{"compound": "rhombohedral PbSnS2", "space_group": "R-3m, No. 166", "method": "PBE", "softest optical mode frequency at q = 0 (negative if unstable) [cm-1]": -38.56}
{"compound": "tausonite (SrTiO3)", "system": "-3.6% equibiaxial strain in (110)", "experiment": "unstrained SrTiO3 (Pm-3m): electronic permittivity 6.2 (square of refractive index)", "method": "PBE", "softest optical mode frequency at q = 0 (negative if unstable) [cm-1]": -147.8, "mean clamped-ion dielectric constant": 6.299}
{"compound": "GaAl2BN4", "space_group": "Pm", "method": "PBE", "softest optical mode frequency at q = 0 (negative if unstable) [cm-1]": -158.2, "mean clamped-ion dielectric constant": 5.058, "orientationally averaged refractive index in the long-wavelength limit": 2.249}
{"compound": "hcp Zn", "method": "PBEsol", "softest optical mode frequency at q = 0 (negative if unstable) [cm-1]": 71.29}